Calculated properties

MgTi3N4 (Pm-3m, cubic)
functional: r2SCAN
bulk modulus B: 270 GPa

Cs2ZnInBi2 (Ibam, orthorhombic)
functional: r2SCAN+rVV10
bulk modulus B: 20 GPa

HfTa3N6 (P2_1/m, monoclinic)
functional: r2SCAN
bulk modulus B: 300 GPa

Zr8C3N2 (C2/m, monoclinic)
functional: r2SCAN
bulk modulus B: 161 GPa

Sr16HgHf7O32 (P2/m, monoclinic)
functional: r2SCAN
bulk modulus B: 125 GPa

Co6Sn2N (Fm-3m, cubic)
functional: r2SCAN
bulk modulus B: 185 GPa

Ta2CCl (R-3m, rhombohedral)
functional: r2SCAN
bulk modulus B: 74 GPa

Al6TeO12 (R-3, rhombohedral)
functional: r2SCAN
bulk modulus B: 235 GPa

Hf3P2N2 (R-3m, rhombohedral)
functional: r2SCAN
bulk modulus B: 162 GPa

Ba8Ta14WTcO48 (C2, monoclinic)
functional: r2SCAN
bulk modulus B: 96 GPa

SrY2ThTe6 (C2/m, monoclinic)
functional: r2SCAN+rVV10
bulk modulus B: 27 GPa

Cs2Cu3O4 (R-3m, rhombohedral)
functional: r2SCAN+U+rVV10
bulk modulus B: 46 GPa

PtBe12 (I4/mmm)
functional: r2SCAN
bulk modulus B: 138 GPa

Ca2PaN3 (Cmcm, orthorhombic)
functional: r2SCAN
bulk modulus B: 90 GPa

Ta5Ge2Si (I4/mcm)
functional: r2SCAN
bulk modulus B: 216 GPa

La3O4 (R-3m)
functional: r2SCAN
bulk modulus B: 123 GPa

CaCo7Al16O32 (P-43m)
functional: r2SCAN+U
bulk modulus B: 206 GPa

Pt2Tl3Sn (Pn-3m, cubic)
functional: r2SCAN
bulk modulus B: 79 GPa

Hf26O49Se3 (P1, triclinic)
functional: r2SCAN
bulk modulus B: 175 GPa

Li4CuGa2AsS8 (P-42m)
functional: r2SCAN+rVV10
bulk modulus B: 52 GPa

YZrBe2Si2 (P-3m1)
functional: r2SCAN
bulk modulus B: 118 GPa

La3N4H3 (Fm-3m, cubic)
functional: r2SCAN
bulk modulus B: 103 GPa

L21 YbPd2Sn
functional: r2SCAN
bulk modulus B: 111 GPa

ordered Ba0.75Sr0.25O2 (C2/m, monoclinic)
functional: r2SCAN+rVV10
bulk modulus B: 83 GPa